r²SCAN predicts that Al2 C1 Te1 (space group I4̄2d, #122) has a mass density of 4.31 g/cm³, an energy relative to competing phases of 103 meV per atom and a cohesive energy of 4.53 eV/atom. r2SCAN+rVV10 predicts that ordered Ga₀.₇₅Al₀.₂₅P (space group I4̄2m, #121) has a mass density of 3.70 g/cm³, an energy relative to competing phases of 3 meV per atom and a cohesive energy of 3.94 eV/atom. r2SCAN+rVV10 gives ordered Zr₀.₇₅Ti₀.₂₅O₂ (space group Fmm2, #42) a mass density of 5.66 g/cm³, an energy relative to competing phases of 18 meV per atom and a cohesive energy of 7.48 eV/atom. r2SCAN+U predicts that Ba2ZnWO6 (space group Fm-3m) has a mass density of 7.66 g/cm³ and an energy relative to competing phases of -17 meV per atom. r²SCAN gives N1 Ti6 (space group P3̄1m, #162) a mass density of 4.65 g/cm³, an energy relative to competing phases of 22 meV per atom, a cohesive energy of 5.30 eV/atom and a total density of states (TDOS) at EF of 0.75 per eV per atom. r2SCAN+rVV10 predicts that Cd1 Cu2 Ge1 Se2 Te2 (space group Fmm2, #42) has a mass density of 5.92 g/cm³, an energy relative to competing phases of 30 meV per atom and a cohesive energy of 3.28 eV/atom. r²SCAN predicts that Mg2HgZn2Se5 (space group I-4m2) has a mass density of 5.06 g/cm³, an energy relative to competing phases of 18 meV per atom and a cohesive energy of 2.91 eV/atom. r2SCAN+rVV10 gives ordered CdGeAs₁.₅P₀.₅ (space group C2, #5) a mass density of 5.37 g/cm³, an energy relative to competing phases of 2 meV per atom and a cohesive energy of 3.08 eV/atom.